DFT results

According to rev-vdW-DF2//r2SCAN+rVV10, the reaction 1/2 I2(g) → I(surface) on I-adsorbed Al(110) (θ = 6.7 I/nm², initially adsorbate-free surface) (0.90 nm² supercell) (remark: r2SCAN+rVV10 missed its lab check) has a mean energy of reaction for building up this coverage from zero of -1.48 eV and a mean reaction energy between 4.4 nm⁻² and this coverage of -1.23 eV.

At the RPBE//r2SCAN+rVV10 level, the reaction HF(g) → HF(surface, split or whole) on rearranged NH2/NH-terminated amorphous Si3N4 after adsorption of 0.9 HF/nm² (1.16 nm² supercell) (remark: not checked against measurements; a rebuilt layer, which a real surface needn't reach; its edge-sharing tetrahedra may be unusually reactive; one patch of a glass that a learned potential made) shows a mean energy of reaction for building up this coverage from zero of -2.37 eV.

According to RPBE//r2SCAN+rVV10, the reaction H(g) → H(surface) on initially bare Si(111), with adatoms and rest atoms (2×2), after adsorbing 11.7 H per nm² (1.53 nm² cell) (remark: r2SCAN+rVV10 missed its lab check on metals; a rebuilt layer, which a real surface needn't reach) has a mean energy of reaction for building up this coverage from zero of -2.86 eV.

According to (RPA+rSE)@PBEsol//r2SCAN+rVV10, the reaction HCl(g) → HCl(surface, split or whole) on clean (10-10) surface of AlN following HCl adsorption to a coverage of 6.5 molecules/nm² (0.93 nm² supercell) (remark: not checked against measurements) has a mean energy of reaction for building up this coverage from zero of -3.09 eV.

At the HSE06//r2SCAN+rVV10 level, the reaction HCl(g) → HCl(surface, split or whole) on hydroxylated rutile SnO2(110), with 4.7 terminal OH and 4.7 bridging OH per nm², after adsorbing 3.1 HCl per nm² (1.29 nm² cell) (remark: not checked against measurements; sensitive to the slab's thickness) shows a mean energy of reaction for building up this coverage from zero of -0.92 eV and a mean reaction energy between 1.6 nm⁻² and this coverage of -0.84 eV.

According to HSE06//r2SCAN+rVV10, the reaction O(surface) + 1/2 S2(g) → S(surface) + 1/2 O2(g) on surface obtained from bare amorphous HfO2 by removing 0.8 O per nm² and filling the vacated sites with S (1.20 nm² supercell) (remark: not checked against measurements; one patch of a glass that a learned potential made) has a mean energy of reaction for building up this coverage from zero of 1.23 eV.

According to rev-vdW-DF2//r2SCAN+rVV10, the reaction O(surface) + 2 HBr(g) → 2 Br(surface) + H2O(g) on initially bare wurtzite ZnO(10-10) after O → 2 Br substitution of 3.0 O per nm² (1.34 nm² supercell) (remark: not checked against measurements; a rebuilt layer, which a real surface needn't reach) has a mean energy of reaction for building up this coverage from zero of -2.50 eV and a mean reaction energy between 1.5 nm⁻² and this coverage of -2.50 eV.

According to r2SCAN+rVV10, the reaction OH(surface) + 1/2 Cl2(g) → Cl(surface) + 1/2 O2(g) + 1/2 H2(g) on Si0.5Ge0.5(100), with OH on each dimer's Si and H on its Ge, on alternate sides of the row, after replacing 0.8 OH per nm² by Cl (1.23 nm² supercell) (remark: this method missed its lab check on metals; one random arrangement of the alloy) has a mean energy of reaction for building up this coverage from zero of 1.29 eV.

At the HSE06//r2SCAN+rVV10 level, the reaction HF(g) → HF(surface, split or whole) on initially bare Ge(100), with buckled dimers (p(2×2)), after adsorbing 6.3 HF per nm² (1.28 nm² cell) (remark: r2SCAN+rVV10 missed its lab check on metals; a rebuilt layer, which a real surface needn't reach) shows a mean energy of reaction for building up this coverage from zero of -0.94 eV and a mean reaction energy between 4.7 nm⁻² and this coverage of -0.41 eV.

At the rev-vdW-DF2//r2SCAN+rVV10 level, the reaction 1/2 Cl2(g) → Cl(surface) on Mo(110), with half a layer of O in threefold hollows (2×1), after adsorbing 3.6 Cl per nm² (1.12 nm² cell) (remark: r2SCAN+rVV10 missed its lab check; a rebuilt layer, which a real surface needn't reach) shows a mean energy of reaction for building up this coverage from zero of -2.43 eV.

According to RPBE//r2SCAN+rVV10, the reaction HF(g) → HF(surface, split or whole) on rearranged form of fluorinated monoclinic ZrO2(-111), with F, after adsorbing 3.0 HF per nm² (1.33 nm² cell) (remark: not checked against measurements; a rebuilt layer, which a real surface needn't reach) has a mean energy of reaction for building up this coverage from zero of -0.28 eV and a mean reaction energy between 1.5 nm⁻² and this coverage of -0.48 eV.

At the rev-vdW-DF2//r2SCAN+rVV10 level, the reaction Cl(g) → Cl(surface) on 1L-MoS2 after adsorption of 2.9 Cl/nm² (1.40 nm² supercell) (remark: not checked against measurements; a rebuilt layer, which a real surface needn't reach; this coverage is unstable against its neighbours, or a lower structure was missed) shows a mean energy of reaction for building up this coverage from zero of -0.88 eV.

At the rev-vdW-DF2//r2SCAN+rVV10 level, the reaction 1/2 O2(g) → O(surface) on O-adsorbed Cu(110) (θ = 1.4 O/nm², initially adsorbate-free surface) (0.72 nm² supercell) (remark: r2SCAN+rVV10 missed its lab check) shows a mean energy of reaction for building up this coverage from zero of -1.65 eV.

According to RPA@PBEsol//r2SCAN+rVV10, the reaction HBr(g) → HBr(surface, split or whole) on clean (100) surface of MgO following HBr adsorption to a coverage of 11.4 molecules/nm² (1.41 nm² supercell) (remark: not checked against measurements; a rebuilt layer, which a real surface needn't reach) has a mean energy of reaction for building up this coverage from zero of -0.93 eV.

At the HSE06//r2SCAN+rVV10 level, the reaction OH(surface) + 1/2 F2(g) → F(surface) + 1/2 O2(g) + 1/2 H2(g) on hydroxylated β-Ga2O3(010) (initially 5.8 terminal and 5.8 bridging OH/nm²) with 5.8 OH/nm² replaced by F (1.37 nm² supercell) (remark: not checked against measurements) shows a mean energy of reaction for building up this coverage from zero of -0.61 eV.

At the r2SCAN+rVV10 level, the reaction O(surface) + 2 HF(g) → 2 F(surface) + H2O(g) on initially bare amorphous Al2O3, after replacing 7.2 O per nm² by 2 F each (1.11 nm² cell) (remark: not checked against measurements; a rebuilt layer, which a real surface needn't reach; one patch of a glass that a learned potential made; the slab may be too thin) shows a mean energy of reaction for building up this coverage from zero of -2.03 eV and a mean reaction energy between 5.4 nm⁻² and this coverage of -1.72 eV.

According to rev-vdW-DF2//r2SCAN+rVV10, the reaction 1/2 Cl2(g) → Cl(surface) on (010)-oriented NiSi (Pnma axes, b shortest) with 10.6 chlorine atoms per square nanometer adsorbed on its previously bare surface (1.13 nm² supercell) (remark: not checked against measurements; a rebuilt layer, which a real surface needn't reach; the starting surface has a lower form) has a mean energy of reaction for building up this coverage from zero of -1.85 eV and a mean reaction energy between 7.1 nm⁻² and this coverage of -1.54 eV.

According to rev-vdW-DF2//r2SCAN+rVV10, the reaction H2S(g) → S(surface) + H2(g) on RuAl(110) surface carrying 16.0 adsorbed sulfur atoms per nm², with no adsorbates beforehand (1.00 nm² supercell) (remark: r2SCAN+rVV10 missed its lab check; a rebuilt layer, which a real surface needn't reach; r2SCAN+rVV10's magnetism here may be an artefact) has a mean energy of reaction for building up this coverage from zero of -1.23 eV.

At the HSE06//r2SCAN+rVV10 level, the reaction HCl(g) → Cl(surface) + 1/2 H2(g) on InP(110) surface carrying 16.3 adsorbed chlorine atoms per nm², with no adsorbates beforehand (1.47 nm² supercell) (remark: r2SCAN+rVV10 missed its lab check on metals; a rebuilt layer, which a real surface needn't reach) shows a mean energy of reaction for building up this coverage from zero of -0.36 eV.

At the rev-vdW-DF2//r2SCAN+rVV10 level, the reaction NH3(g) → N(surface) + 3/2 H2(g) on N-adsorbed Ir(111) (θ = 5.2 N/nm², initially adsorbate-free surface) (0.76 nm² supercell) (remark: r2SCAN+rVV10 missed its lab check) shows a mean energy of reaction for building up this coverage from zero of 0.73 eV.

At the rev-vdW-DF2//r2SCAN+rVV10 level, the reaction HBr(g) → Br(surface) + 1/2 H2(g) on NiAl(110) surface carrying 8.7 adsorbed bromine atoms per nm², with no adsorbates beforehand (0.92 nm² supercell) (remark: r2SCAN+rVV10 missed its lab check) shows a mean energy of reaction for building up this coverage from zero of -1.23 eV.

According to RPBE//r2SCAN+rVV10, the reaction 1/2 F2(g) → F(surface) on TiN(100) surface carrying 2.8 adsorbed fluorine atoms per nm², with no adsorbates beforehand (0.71 nm² supercell) (remark: not checked against measurements) has a mean energy of reaction for building up this coverage from zero of -4.09 eV and a mean reaction energy between 1.4 nm⁻² and this coverage of -4.03 eV.

At the RPBE//r2SCAN+rVV10 level, the reaction 1/2 O2(g) → O(surface) on initially bare Ru(0001), after adsorbing 4.0 O per nm² (0.76 nm² cell) (remark: r2SCAN+rVV10 missed its lab check) shows a mean energy of reaction for building up this coverage from zero of -2.61 eV and a mean reaction energy between 1.3 nm⁻² and this coverage of -2.62 eV.

According to RPA@PBEsol//r2SCAN+rVV10, the reaction HF(g) → HF(surface, split or whole) on 4H-SiC(0001), with one H on each top Si atom, after adsorbing 6.1 HF per nm² (0.98 nm² supercell) (remark: r2SCAN+rVV10 missed its lab check on metals; a rebuilt layer, which a real surface needn't reach; on the hexagonally stacked one of this polytype's two terraces) has a mean energy of reaction for building up this coverage from zero of -0.79 eV.